Computed values

- AlScN2 (P3m1, no. 156), neutral N_i defect, 36-site supercell, all Δμ = 0 relative to the elemental phases: MACE-MPA-0 (machine-learned potential) E_form 1.81 eV
- Hf3Si2 (P4/mbm, no. 127): PBEsol near-Fermi-level density of states (DOS, window half-width ≈ 0.4 eV) 0.655 states/eV per atom
- Ca2NH (P-3m1, no. 164), neutral V_N defect, calculated in a cell of 36 atoms: PBE computed max. energy gap near E_F 0.851 eV, computed gap between the highest occupied and lowest unoccupied levels 0.000 eV
- GaAs (I-4m2, no. 119), -3% biaxial strain in the (001) plane: PBEsol cell length a 3.883 Å, c lattice constant 5.873 Å
- GaAlSb2 (R3m), (11-20) surface, 8.8 Å film: r2SCAN ionization energy 4.94 eV
- TaYSe3S3 (Pm, no. 6): r²SCAN+D3(BJ) ΔH_f -1.10 eV/atom
- In2CTe (R3m), Zn substituting for In (3-fold site), 7.14% Zn: PBEsol cell length a 3.902 Å, c lattice constant 21.77 Å, avg. dopant–NN distance (3 neighbors) 2.147 Å, atomic volume change ΔΩ/Ω_0 -1.894 %
- NiPtGeSi (P21/m, no. 11): PW91 near-Fermi-level density of states (DOS, window half-width ≈ 0.2 eV) 0.343 states/eV per atom